First-principles data

When the aqueous cleavage of the Sc-N bond of Sc(OH)2(H2O)-NHSc(OH)2(H2O) (a cluster model of ScN) by H2O2 (keeping its O-O bond) (3 further explicit waters, etchant at 1 mol/L, a path on which the metal first binds the new group) is calculated with ωB97M-V/SMD//B3LYP-D4 (remark: this method missed its lab check; the change with temperature is unreliable; the metal has fewer neighbors than in many solids, so may react far more easily than its film; the metal may hold too few waters; ωB97M-V's barriers on metals are below measured ones; forms with a further bridge, which can be much lower, were left out), the Gibbs free energy of activation ΔG‡ at 80 °C for the greatest climb from the reactants or any previously reached minimum (whether or not on the path) is 57.7 kJ mol⁻¹.

When LiF in #225 (in shear on (110) along [1-10], other stresses relaxed) is calculated with HSE06 on r2SCAN geometries (remark: past the first instability in r2SCAN; on a coarse k-mesh that may miss the band edges), the Eg at σ_max(r2SCAN) is 10.51 eV.

When the mean spectrum of 64 random O atoms in amorphous In-Ga-Zn oxide (In:Ga:Zn = 2:2:1) (defect-free, 1 eV broadening, energy scale calibrated to ZnO's measured peak) is calculated with r2SCAN with half a core hole (remark: such values missed their lab check; a learned potential made the glass), the O K-edge onset energy (σ = 0.25 Mb) is 531.84 eV, the O K-edge absorption centroid position in the 528–548 eV window is 538.77 eV, the photon energy of the 1st of 2 absorption maxima at the oxygen K edge is 534.5 eV and the E_peak (O K-edge XAS, 2nd of 2 peaks) is 538.2 eV.

We ran harmonic transition-state theory on RPBE//rev-vdW-DF2 on IrF6(ads) → IrF5(ads) + F(ads) on Ir(211) at an O precoverage of 7.3 nm⁻² (1.09 nm² cell) (remark: the layer rearranges into a higher form than its reference, and a lower one may exist; any barrier to entering the layer is left out; may be too fast, as any rise to the separated fragments isn't counted) and found that its log10 of the reactive uptake coefficient at 300 °C, excluding site blocking by the layer is -13.3.